Computed values

Compound; Symmetry; Functional; Remark; Highest phonon wavenumber at q = 0 (without LO–TO splitting) [cm^-1]
C4H14Cl2CoN2O6; P21/c; PET-OMat-S (machine-learned potential); without LO-TO splitting; 3548
TaCs₃Se₄; #121; DFT (r2SCAN); without LO-TO splitting; 273
AlIn₆N₅Sb₂; #160; PET-OMAD-S (machine-learned potential); without LO-TO splitting; 605
Al₇Mo₆; #166; EAM (force field); "doubtful: it relaxed to a cell whose proportions differ from the given one's by over 8%; without LO-TO splitting"; 452